alpha-Ga<sub>2</sub>O<sub>3</sub> in R-3c, vanadium incorporated on the Ga sublattice
functional: HSE06
remark: less sure for a partly filled d or f shell; the host's gap may be too narrow; this method missed its lab check
(1+/2+) defect level above the top of the valence band: 1.81 eV
(1+/2+) defect level below the bottom of the conduction band: 2.83 eV
(0/1+) defect level above the top of the valence band: 2.64 eV
(0/1+) defect level below the bottom of the conduction band: 2.00 eV

V_O + 2H defect close to the orthorhombic HfO<sub>2</sub>(100)/amorphous SiO<sub>2</sub> interface, 0.3 Å deep in the o-phase HfO<sub>2</sub>, relative to interface 1
functional: HSE06
remark: one site in one model; a metastable level; the passivant doesn't stay bonded at the defect; includes a wider rearrangement of the stack; its depth differs with its charge; this method missed its lab check
thermodynamic transition level (+4/+3) with respect to the valence band maximum of orthorhombic HfO<sub>2</sub>: 4.28 eV
thermodynamic transition level (+3/+2) with respect to the valence band maximum of orthorhombic HfO<sub>2</sub>: 1.69 eV